Computed values

[vdW-DF-C09] Co2Al5 (space group P63/mmc), point defect Cu_Co (6-fold site), 1-in-8 replacement: density of states within about 0.4 eV of the Fermi level = 0.305 states/eV per atom
[PBEsol] RhIr2Te6 (space group C2/m), point defect Bi_Te (next to 3 Ir), 2.78% Bi doping: density of states within about 0.4 eV of the Fermi level = 0.302 states/eV per atom
[PBEsol] SrTiPd6 (space group P4/mmm), neutral point defect V_Sr, 32-site supercell: density of states within about 0.4 eV of the Fermi level = 0.745 states/eV per atom
[HSE06] Cu14ZnGe (space group Amm2): density of states within about 0.4 eV of the Fermi level = 0.230 states/eV per atom
[optB88-vdW] In5Sn2 (space group C2/m), neutral H interstitial, 28-atom cell: density of states within about 0.4 eV of the Fermi level = 0.464 states/eV per atom
[r²SCAN] FeCo2Ge2 (space group Pmma), point defect Rh_Co (11-fold site), 1-in-12 replacement: density of states within about 0.4 eV of the Fermi level = 0.602 states/eV per atom, spin polarisation near the Fermi level = -33.03 %, net spin moment of the cell = 22.24 μB, largest spin moment on one atom = 2.863 μB
[r2SCAN+SOC] Au2CuSn3 (space group Cmcm), point defect Pt_Au, 12.5% Pt doping: density of states within about 0.4 eV of the Fermi level = 0.352 states/eV per atom
[r2SCAN+SOC] BaPtPdIn2 (space group P4/nmm): density of states within about 0.4 eV of the Fermi level = 0.524 states/eV per atom